We ran r2SCAN on TaNb3Co4Ge4 [P-43m] and found that its static dielectric constant κ is 30.7. We ran LDA (VWN) on TiWGe [P-62m] and found that its density of states N(E) averaged over approximately EF ± 0.2 eV is 0.865 states/eV per atom. We ran AM05 on NiFeHfSi2 [I-4m2] (-2.4% uniaxial strain along [001]) (remark: without LO-TO splitting) and found that its ω_max(Γ) is 562 cm^-1. We ran HSE06 on Au6PdAl [I4/mmm] (on the lattice of MgPdAu6) and found that its density of states N(E) averaged over approximately EF ± 0.2 eV is 0.259 states/eV per atom. When NiLa2N2 [I4/mmm] is calculated with PBEsol+SOC, the density of states N(E) averaged over approximately EF ± 0.2 eV is 0.271 states/eV per atom. When PdCa2H4 [I4/mmm] is calculated with LAK, the mh* (harmonic average over directions) is 0.978 mₑ. We ran GW (G₀W₀@PBE) on HgLi2Se2 [I4/mmm] and found that its theoretical Eg (direct) is 1.691 eV. When GaIn5P4Sb2 [C222] (+1% uniaxial strain along [010]) is calculated with HSE06, the maximum first-shell bond length around indium is 2.774 Å and the strain averaged over the two transverse directions is -0.337 %. We ran MACE-MPA-0 (machine-learned potential) on CuCo2Nb3 [P-3m1] (+2% uniaxial strain along [11-20]) and found that its strain energy Es is 2.647 meV/atom and its tension-positive uniaxial stress is 2.943 GPa. When TiPdGe [P63/mmc] is calculated with PET-OMAD-S (machine-learned potential), the shear modulus (VRH average) is 60.76 GPa, the polycrystalline Young's modulus (Hill) is 161.9 GPa, the elastic tensor component C11 is 279.9 GPa, the elastic tensor component C12 is 156.4 GPa, the elastic tensor component C13 is 97.15 GPa and the elastic tensor component C33 is 218.6 GPa. We ran HSE06 on Hf2GeN4 [P-3m1] and found that its theoretical Eg (direct) is 1.328 eV. We ran r2SCAN on CdNaCsS2 [P3m1] and found that its cell volume per atom is 28.6 Å^3/atom. When Cd6Zn2SSe7 [P3m1] (+4.5% biaxial strain in the (0001) plane, other dimensions held) is calculated with MACE-MPA-0 (machine-learned potential), the strain energy Es is 32.17 meV/atom and the mean in-plane stress (negative in compression) is 3.737 GPa. We ran PET-OMat-S (machine-learned potential) on AlGa2PN2 [P3m1] and found that its shear modulus (VRH average) is 66.75 GPa, its polycrystalline Young's modulus (Hill) is 167.9 GPa, its elastic tensor component C11 is 199.1 GPa, its elastic tensor component C12 is 64.44 GPa, its elastic tensor component C13 is 60.19 GPa and its elastic tensor component C33 is 281.5 GPa. When SiGe7 [P-4m2] (-3% uniaxial strain along [110]) is calculated with PET-OMAD-S (machine-learned potential), the cell volume per atom is 22.1 Å^3/atom. When CdBeGe2P4 [I-4] is calculated with PBEsol, the mh* (harmonic average over directions) is 0.224 mₑ, the shear modulus (VRH average) is 48.02 GPa, the polycrystalline Young's modulus (Hill) is 120.2 GPa, the elastic tensor component C11 is 124.4 GPa and the elastic tensor component C12 is 57.52 GPa. We ran HSE06 on RhLaP [P-6m2] and found that its density of states N(E) averaged over approximately EF ± 0.2 eV is 0.452 states/eV per atom and its average band velocity magnitude at EF is 6.012 10⁵ m/s. When ZnCu2Br4 [P-42m] is calculated with HSE06, the cell volume per atom is 26.4 Å^3/atom. We ran RPA@r2SCAN on Al2ScN3 [Imm2] and found that its formation enthalpy is -1.55 eV atom⁻¹. When AlCl2I [C2/m] (on the lattice of GaCl2I) is calculated with evGW0@r2SCAN, the theoretical Eg is 6.80 eV. When Ga3InBAs5 [Cm] is calculated with PBEsol, the maximum phonon frequency at Γ (simulation cell) is 590.4 cm^-1 and the InGa4As5–InB4As5 mixing energy (Imm2 endmembers as reference) is 47.55 meV/atom. When ZnMg3Se2Te2 [Amm2] is calculated with PBEsol, the static dielectric constant κ is 8.7. When Ru2Sc3Mg [P4/mmm] is calculated with AM05, the theoretical Eg is 0.00 eV. We ran PBEsol on InSnAu2 [Fm-3m] and found that its lowest zone-centre optic mode frequency (negative when imaginary) is 53.80 cm^-1.